{"formula": "free-standing (111) slab of monoclinic (P21/c) HfO₂ with 5 cation layers", "case": "with 3 H2O taken up on each face per 49 Å² cell", "xc": "one-shot HSE06 on r2SCAN+rVV10 orbitals and geometries", "remark": "not checked against measurements; sensitive to the arrangement of H", "change in ionisation energy from the bare film (from the bulk band edge, mean of both faces) [eV]": -0.69}